crystal	symmetry	case	functional	result	lab value
(11-20) ordered Ga0.5Al0.5N surface	No. 156	7.9 Å film	DFT (LDA)	E_vac − E_CBM 3.89 eV	-
titanium orthosilicate (TiSiO4)	No. 31	-	SevenNet-0 (machine-learned potential)	K0 244 GPa	-
24H-cadmium iodide	-	atomically thin sheet, 4 layers	optB88-vdW	CBM effective mass 0.70 m_0	-
lithium chloride (LiCl)	No. 186	(10-10)-oriented surface, 10.2 Å film	DFT (LDA)	IP 7.69 eV	-
K2Y2SO3	No. 6	-	DFT-PBEsol	mean clamped-ion dielectric constant 4.037; directionally averaged long-wavelength refractive index 2.009	-
L12 Ni3Fe	No. 221	-	DFT-PBEsol	density of electronic states g(E) within roughly 0.4 eV on either side of the Fermi level 0.862 states/eV per atom; spin polarization around the Fermi energy -58.56 %; largest single-site spin moment (m_max) 2.933 Bohr magnetons	ordered moment = 3 μB (for Fe, ordered alloy, approximate value, neutron scattering)
wurtzite mercury telluride	No. 186	-	DFT-HSE06	calculated band-gap energy 0.00 eV	HgTe (phase not stated): band gap = 0.0 eV (zero-gap material)
Hf2TiN3	Immm	-	DFT-PBEsol	ΔHf -1.95 eV/atom	-
CuCdSn2O6	No. 146	-	DFT-PBEsol	ΔHf -1.32 eV/atom	-
(100) ordered Si0.5Ge0.5O2 surface	No. 65	9.2 Å film	PBE0@PBE	calculated band-gap energy 4.85 eV	-
gallium(II) sulfide (GaS)	No. 166	atomically thin sheet, 2 layers	PBE+D3(BJ)	E_vac − E_CBM 3.87 eV	-
(100) orthorhombic calcium titanate surface	-	5.4 Å film	DFT-PBEsol	IP 6.25 eV	-